LAK on r2SCAN geometries predicts that Se-doped InAs (F-43m, 2.8×10²⁰ cm⁻³, 1.56% of As sites substituted) (periodic array of neutral dopants, at the undoped r2SCAN+rVV10 lattice, no spin-orbit coupling) (remark: not checked against measurements) has a doping-induced valence band edge shift (aligned at the host cores) of -0.029 eV, an unfolded spectral weight of the valence band maximum of 98 %, a Se character of the VBM of 0.5 %, a host-core-aligned shift of the conduction band minimum (CBM) with doping of -0.045 eV, a spectral weight PKm(k) of the conduction band edge state of 99 % and a percentage contribution of selenium to the conduction band minimum (CBM) of 0.8 %.
LAK on r2SCAN geometries predicts that beta-Ga2O3 (C2/m) containing 1.6×10²¹ antimony atoms per cubic centimeter in place of 4.17% of its gallium atoms (periodic array of neutral dopants, site beside 6 O, at the undoped r2SCAN lattice, site symmetry m, no spin-orbit coupling) (remark: not checked against measurements; another form is close in energy, and other methods may prefer it) has a doping-induced valence band edge shift (aligned at the host cores) of -0.028 eV, an unfolded spectral weight of the valence band maximum of 94 % and a Sb character of the VBM of 0.2 %.
LAK on r2SCAN geometries gives Si3Ge (P-4m2) with P on 2.08% of the Ge sites (2.5×10²⁰ cm⁻³) (ordered alloy, periodic array of neutral dopants, at the undoped r2SCAN lattice, no spin-orbit coupling) (remark: not checked against measurements) a doping-induced valence band edge shift (aligned at the host cores) of -0.015 eV, an unfolded spectral weight of the valence band maximum of 98 %, a P character of the VBM of 0.3 %, a host-core-aligned shift of the conduction band minimum (CBM) with doping of -0.040 eV, a spectral weight PKm(k) of the conduction band edge state of 98 % and a percentage contribution of phosphorus to the conduction band minimum (CBM) of 2.4 %.
TASK on r2SCAN geometries predicts that GaAs (F-43m) with Zn on 3.12% of the Ga sites (6.9×10²⁰ cm⁻³) (periodic array of neutral dopants, at the undoped r2SCAN lattice, no spin-orbit coupling) (remark: not checked against measurements) has a doping-induced valence band edge shift (aligned at the host cores) of 0.085 eV, an unfolded spectral weight of the valence band maximum of 98 %, a Zn character of the VBM of 1.9 %, a host-core-aligned shift of the conduction band minimum (CBM) with doping of 0.059 eV, a spectral weight PKm(k) of the conduction band edge state of 96 % and a percentage contribution of zinc to the conduction band minimum (CBM) of 0.4 %.
HSE06 on r2SCAN geometries predicts that Zn-doped InAs (F-43m, 5.6×10²⁰ cm⁻³, 3.12% of In sites substituted) (periodic array of neutral dopants, at the undoped r2SCAN+rVV10 lattice, no spin-orbit coupling) (remark: not checked against measurements) has a doping-induced valence band edge shift (aligned at the host cores) of 0.066 eV, an unfolded spectral weight of the valence band maximum of 99 %, a Zn character of the VBM of 1.0 %, a host-core-aligned shift of the conduction band minimum (CBM) with doping of 0.055 eV, a spectral weight PKm(k) of the conduction band edge state of 100 % and a percentage contribution of zinc to the conduction band minimum (CBM) of 1.3 %.
HSE06 on r2SCAN geometries predicts that InGaZnO4 (R3m) with H on 6.25% of the O sites (3.1×10²¹ cm⁻³) (crystal with Ga and Zn in separate layers, periodic array of neutral dopants, site beside 1 Ga and 3 Zn, at the undoped r2SCAN lattice, no spin-orbit coupling) (remark: not checked against measurements) has a doping-induced valence band edge shift (aligned at the host cores) of -0.251 eV, an unfolded spectral weight of the valence band maximum of 53 %, a H character of the VBM of 0.0 %, a host-core-aligned shift of the conduction band minimum (CBM) with doping of 0.097 eV, a spectral weight PKm(k) of the conduction band edge state of 86 % and a percentage contribution of hydrogen to the conduction band minimum (CBM) of 4.0 %.
r2SCAN gives InAs (F-43m) with Te on 3.12% of the As sites (5.6×10²⁰ cm⁻³) (periodic array of neutral dopants, at the undoped r2SCAN+rVV10 lattice, no spin-orbit coupling) (remark: not checked against measurements) a doping-induced valence band edge shift (aligned at the host cores) of -0.053 eV, an unfolded spectral weight of the valence band maximum of 99 %, a Te character of the VBM of 2.5 %, a host-core-aligned shift of the conduction band minimum (CBM) with doping of -0.020 eV, a spectral weight PKm(k) of the conduction band edge state of 99 % and a percentage contribution of tellurium to the conduction band minimum (CBM) of 0.9 %.
r2SCAN gives Si (Fd-3m) with B on 1.85% of the Si sites (9.2×10²⁰ cm⁻³) (periodic array of neutral dopants, at the undoped r2SCAN lattice, no spin-orbit coupling) (remark: not checked against measurements) a doping-induced valence band edge shift (aligned at the host cores) of 0.093 eV, an unfolded spectral weight of the valence band maximum of 99 %, a B character of the VBM of 2.5 %, a host-core-aligned shift of the conduction band minimum (CBM) with doping of 0.077 eV, a spectral weight PKm(k) of the conduction band edge state of 99 % and a percentage contribution of boron to the conduction band minimum (CBM) of 0.7 %.
TASK on r2SCAN geometries gives Si (Fd-3m) doped with 1.85 at.% substitutional C (9.2×10²⁰ cm⁻³) (periodic array of neutral dopants, at the undoped r2SCAN lattice, no spin-orbit coupling) (remark: not checked against measurements) a doping-induced valence band edge shift (aligned at the host cores) of 0.004 eV, an unfolded spectral weight of the valence band maximum of 97 %, a C character of the VBM of 1.4 %, a host-core-aligned shift of the conduction band minimum (CBM) with doping of -0.017 eV, a spectral weight PKm(k) of the conduction band edge state of 87 % and a percentage contribution of carbon to the conduction band minimum (CBM) of 4.4 %.
LAK on r2SCAN geometries gives InGaZnO4 (R3m) with Sc on 25% of the In sites (3.1×10²¹ cm⁻³) (crystal with Ga and Zn in separate layers, periodic array of neutral dopants, at the undoped r2SCAN lattice, no spin-orbit coupling) (remark: not checked against measurements) a doping-induced valence band edge shift (aligned at the host cores) of 0.002 eV, an unfolded spectral weight of the valence band maximum of 99 %, a Sc character of the VBM of 0.1 %, a host-core-aligned shift of the conduction band minimum (CBM) with doping of 0.278 eV, a spectral weight PKm(k) of the conduction band edge state of 95 % and a percentage contribution of scandium to the conduction band minimum (CBM) of 1.9 %.
r2SCAN gives Ge (Fd-3m) with Ga on 3.12% of the Ge sites (1.4×10²¹ cm⁻³) (periodic array of neutral dopants, at the undoped r2SCAN lattice, no spin-orbit coupling, conduction band edge taken at L) (remark: not checked against measurements) a doping-induced valence band edge shift (aligned at the host cores) of 0.149 eV, an unfolded spectral weight of the valence band maximum of 97 %, a Ga character of the VBM of 4.1 %, a host-core-aligned shift of the conduction band minimum (CBM) with doping of 0.120 eV, a spectral weight PKm(k) of the conduction band edge state of 97 % and a percentage contribution of gallium to the conduction band minimum (CBM) of 2.2 %.
TASK on r2SCAN geometries predicts that 3C-SiC (F-43m) with Ga on 0.926% of the Si sites (4.5×10²⁰ cm⁻³) (periodic array of neutral dopants, at the undoped r2SCAN lattice, no spin-orbit coupling) (remark: not checked against measurements) has a doping-induced valence band edge shift (aligned at the host cores) of 0.072 eV, an unfolded spectral weight of the valence band maximum of 85 %, a Ga character of the VBM of 2.9 %, a host-core-aligned shift of the conduction band minimum (CBM) with doping of 0.034 eV, a spectral weight PKm(k) of the conduction band edge state of 99 % and a percentage contribution of gallium to the conduction band minimum (CBM) of 0.6 %.
HSE06 on r2SCAN geometries predicts that Ge (Fd-3m) doped with 0.781 at.% substitutional Si (3.4×10²⁰ cm⁻³) (periodic array of neutral dopants, at the undoped r2SCAN lattice, no spin-orbit coupling, conduction band edge taken at L) (remark: not checked against measurements) has a doping-induced valence band edge shift (aligned at the host cores) of -0.005 eV, an unfolded spectral weight of the valence band maximum of 100 %, a Si character of the VBM of 0.5 %, a host-core-aligned shift of the conduction band minimum (CBM) with doping of 0.001 eV, a spectral weight PKm(k) of the conduction band edge state of 100 % and a percentage contribution of silicon to the conduction band minimum (CBM) of 0.7 %.
TASK on r2SCAN geometries predicts that In-doped SiGe (F-43m, 7.3×10²⁰ cm⁻³, 3.12% of Ge sites substituted) (ordered alloy, periodic array of neutral dopants, at the undoped r2SCAN lattice, no spin-orbit coupling) (remark: not checked against measurements) has a doping-induced valence band edge shift (aligned at the host cores) of 0.175 eV, an unfolded spectral weight of the valence band maximum of 91 %, an In character of the VBM of 5.7 %, a host-core-aligned shift of the conduction band minimum (CBM) with doping of 0.057 eV, a spectral weight PKm(k) of the conduction band edge state of 98 % and a percentage contribution of indium to the conduction band minimum (CBM) of 1.0 %.
TASK on r2SCAN geometries gives 3C-SiC (space group F-43m) doped with 1.5×10²¹ cm⁻³ Ga occupying 3.12% of the Si sites (periodic array of neutral dopants, at the undoped r2SCAN lattice, no spin-orbit coupling) (remark: not checked against measurements) a doping-induced valence band edge shift (aligned at the host cores) of 0.137 eV, an unfolded spectral weight of the valence band maximum of 89 %, a Ga character of the VBM of 4.3 %, a host-core-aligned shift of the conduction band minimum (CBM) with doping of 0.115 eV, a spectral weight PKm(k) of the conduction band edge state of 98 % and a percentage contribution of gallium to the conduction band minimum (CBM) of 2.2 %.
TASK on r2SCAN geometries predicts that R3m InGaZnO4 with 25% of the Ga atoms replaced by Sc (3.1×10²¹ cm⁻³) (crystal with Ga and Zn in separate layers, periodic array of neutral dopants, at the undoped r2SCAN lattice, no spin-orbit coupling) (remark: not checked against measurements) has a doping-induced valence band edge shift (aligned at the host cores) of -0.007 eV, an unfolded spectral weight of the valence band maximum of 98 %, a Sc character of the VBM of 0.5 %, a host-core-aligned shift of the conduction band minimum (CBM) with doping of 0.264 eV, a spectral weight PKm(k) of the conduction band edge state of 93 % and a percentage contribution of scandium to the conduction band minimum (CBM) of 1.3 %.